DFT results

At the SevenNet-l3i5 (machine-learned potential) level, As3Bi2La6Sb (space group C2/m) shows a volume of 33.1 Å³/atom. According to HSE06, neutral As_I in AsI6MnTl (space group P312) (27-atom supercell) (remark: doubtful) has a calculated widest gap near the Fermi level of 1.090 eV, a calculated gap between filled and empty levels of 1.090 eV, a net spin moment of the cell of 13 μB and a largest spin moment on one atom of 4.508 μB. According to HSE06+D3(BJ), PSb (space group P-1) has a density of states within about 0.4 eV of the Fermi level of 0.160 states/eV per atom. According to PBEsol, a (111) slab of Cl6ReTl2 (space group Fm-3m) (film thickness 11.2 Å) (remark: not the ground state) has a surface energy of 0.05 J/m2. According to PBEsol, a (001) slab of CrSi2 (space group Fddd) (film thickness 10.5 Å) has a magnetic moment of 0.27 μB/atom. According to HSE03, Hf3In2PdPt2Zn (space group Amm2) has a calculated band gap of 0.00 eV. According to LDA, SrGe2I6 (space group C2/m) has an electron effective mass of 0.45 m_e. At the PET-OMat-S (machine-learned potential) level, Pb3Sn2Se2Te3 (space group R3m) shows a volume of 32.3 Å³/atom. According to HSE06, AgAl7Pt5Ru2 (space group Cm) has a density of states within about 0.4 eV of the Fermi level of 0.409 states/eV per atom. According to PBEsol, a (001) slab of Fe (space group Fm-3m) (film thickness 10.2 Å) has a density of states within about 0.2 eV of the Fermi level of 1.258 states/eV per atom, a spin polarisation near the Fermi level of 2.61 % and a largest spin moment on one atom of 2.590 μB. According to DD-r2SCANH, a neutral Mg vacancy in MgZnSiO4 (space group Pmc21) (28-atom cell) (remark: doubtful: a hybrid seldom loses a moment, so this one has probably kept a false state from its start) has a calculated widest gap near the Fermi level of 4.654 eV, a calculated gap between filled and empty levels of 1.541 eV, a net spin moment of the cell of 0.000 μB and a largest spin moment on one atom of 0.598 μB. At the SCAN level, neutral V_Au in AuC2SiTa4 (space group P-6m2) (32-atom supercell) shows a density of states within about 0.4 eV of the Fermi level of 0.425 states/eV per atom. According to Stillinger-Weber (force field), CdHg11S12 (space group Pm) has a shear modulus (Hill average) of 25.46 GPa, a Young's modulus (Hill average) of 67.89 GPa, a highest zone-centre vibration of the computed cell of 359.0 cm⁻¹, an energy of mixing from CdS and HgS in the R3m structure of -0.004 meV/atom, a Poisson's ratio (Hill average) of 0.333 and a longitudinal speed of sound in a polycrystal of 3.697 km/s. At the PBEsol level, Al2C3InN3Si3 (space group P31m) shows an electron effective mass of 0.35 m_e. According to HSE06, the (110) surface of La8AgCu2 (space group C2/m) (9.9 Å film) (remark: doubtful: it includes the strain energy of another functional's geometry) has a surface energy of 0.89 J/m2. According to r²SCAN, In_Al (next to 3 As and 1 Sb) in Al3As2Ga2Sb3 (space group R3m) (1/12 substitution) has a calculated gap between filled and empty levels of 0.066 eV.